A Sb$_{Si}$-Au$_{Si}$ pair in Si (charge -1, spin 1/2, about Cs symmetry, nucleus: Si with 4 Si at 2.36 to 2.37 Å, 5.89 Å from the atom with the most spin, mean of 2 alike) was studied in PBEsol on HSE06 geometries (remark: the isotropic part lacks core polarization), where its ²⁹Si a$_{iso}$ equals -34.2 MHz and its b(²⁹Si) (A∥ = a + 2b) equals -3.66 MHz.
Within r2SCAN, a C$_{O}$ center in hexagonal La$_2$O$_3$ (spin state with total moment 1 μB for defect charge +1 and 2 μB for defect charge 0, metastable form of the defect at charge 0) (remark: one charge is never the lowest (negative U); the host also self-traps holes; such energies were too low in their lab check) is found to have a vertical luminescence energy for valence-band hole capture, initial defect charge 0 of 2.61 eV.
One impact of a neutral 25 eV Ar atom on SiO$_2$ in the α-cristobalite phase with 4.9 Cl atoms per nm² on its (101) facet (straight down the normal, aimed 1.52 Å off the Cl atom sitting 1.5 Å above the top and 1.48 Å off the Si atom sitting 0.5 Å below the top, slab at 0 K) was studied in r2SCAN (remark: not checked against measurements; one trajectory, not a mean), where its ΔE$_{lasting}$ = E(relaxed slab with Ar) + E(whatever left it, at rest) − E(untouched slab) − E(free Ar) equals 1.78 eV.
Within HSE06 (relaxed in HSE06), H interstitial in an amorphous In-Sn mixed oxide (In:Sn = 5:1 by moles of metal) (mean across sites, E$_F$ at CBM, reservoir ½H$_2$) (remark: a learned potential made the glass; not checked against measurements; some of its traps are shallow in r2SCAN, and may ionise in a larger cell) is found to have an E$_{form}$, charge state -1 of 1.00 eV.
A Ga atom (in CH3Ga; bonded to C, and to 3 Pt of the surface) of reacted GaMe3 (split into CH3Ga (on Pt) and 2 × CH3 (on Pt)) on bare Pt(111) (coverage 0.94 per nm²) was studied in PBEsol ΔSCF on r2SCAN+rVV10 geometries (remark: its lab check passed, but had no case like this; its calibration, in a metal, may not carry over; other products may be lower), where its Ga 2p3/2 core-level binding energy relative to E$_F$ (calibrated against one experimental peak) equals 1116.24 eV.
Within PBEsol, polar orthorhombic (Pca21) HfO2 with Gd on 12.5% of the cation sites and F on 6.25% of the anion sites (stress-free, one quasi-random Hf28Gd4O60F4 cell, uniform polarization reversal through the tetragonal structure) (remark: not checked against measurements) is found to have a switching barrier E$_b$ of 78.0 meV per formula unit, an E$_{reversed}$ − E$_{initial}$ (dopants fixed in place) of 29.2 meV per formula unit and a c-axis spontaneous polarization, half the polarization change on switching of 48.0 μC cm⁻².
Within r2SCAN on HSE06 geometries, a Ge$_{Al}$-Cl$_{O}$ pair in alpha-Al$_2$O$_3$ (charge +1, spin 1/2, about C1 symmetry, nucleus: Al with 5 O at 1.77 to 2.02 Å and 1 Cl at 2.12 Å, 4.07 Å from the atom with the most spin) (remark: this charge is never the stable one; the isotropic part lacks core polarization) is found to have a ²⁷Al isotropic hyperfine coupling constant of 5.24 MHz and a ²⁷Al anisotropic hyperfine constant b (A∥ = a + 2b) of 0.57 MHz.
Within r2SCAN, GaSb:S (F-43m, N_S = 2.7×10²⁰ cm⁻³, 1.56% of Sb sites) (periodically repeated neutral dopants, r2SCAN+rVV10 lattice constants of the pristine host, site symmetry -43m) (remark: not checked against measurements) is found to have an average distance from S to its nearest neighbors of 2.526 Å, a distance of S from the ideal lattice position of 0.00 Å and a mean nearest-neighbour distance at the substitution site in the pristine host of 2.643 Å.
Within DD-r2SCAN, a Sc$_{Zr}$ center in monoclinic ZrO$_2$ (most stable geometry for each charge state) (remark: not checked against measurements) is found to have a V$_{rel}$ (q = -1, E$_F$ = VBM) of 0.7 Å³, a ΔV$_{rel}$ (q = -1, E$_F$ = E$_C$) of 0.4 Å³, a dΔE_f/dε for (001) in-plane biaxial strain (positive in tension), q = -1, ε$_F$ = 0 at the VBM of -26 meV/% and a ∂E$_{form}$/∂ε for [100] uniaxial loading with free lateral relaxation, tensile strain positive, charge -1, Fermi energy at the VBM of -42 meV/%.
Within HSE06, a Fe$_{Sn}$ center in Zn$_2$SnO$_4$ (space group P4$_1$22) (remark: this charge state isn't settled) is found to have a Fe–O nearest-neighbour bond length for charge +2 of 1.90 Å, a Fe displacement from the ideal lattice site, charge state +2 of 0.38 Å, a Fe–O nearest-neighbour bond length for charge +1 of 1.81 Å, a Fe displacement from the ideal lattice site, charge state +1 of 0.01 Å, a Fe–O nearest-neighbour bond length for charge 0 of 1.84 Å and a Fe displacement from the ideal lattice site, charge state 0 of 0.01 Å.
Within PBEsol on HSE06 geometries, a Sn$_{Hf}$-Ca$_{Hf}$ pair in baddeleyite-type HfO$_2$ (charge -1, spin 1/2, about C1 symmetry, nucleus: Sn with 6 O at 2.00 to 2.13 Å, part of the defect, 2.0 Å from the atom with the most spin) (remark: this charge is never the stable one; the isotropic part lacks core polarization) is found to have an a$_{iso}$(¹¹⁹Sn) of 113 MHz and an anisotropic ¹¹⁹Sn hyperfine coupling constant b (A∥ = a + 2b) of 3.51 MHz.
the aqueous oxidation of the Ge-Si bond of Ge(OH)3-SiH3 (a cluster model of SiGe) by H2O2 with HF (3 further explicit waters, etchant at 1 mol/L, its parts already together, multistep oxidation) was studied in B3LYP-D4/C-PCM (remark: this method missed its lab check; ωB97M-V's barriers for Ge and SiGe are far above those from measured etch rates), where its Gibbs free energy at 25 °C of the upper point relative to the lower point (points taken from the ωB97M-V barrier) equals 71.3 kJ/mol.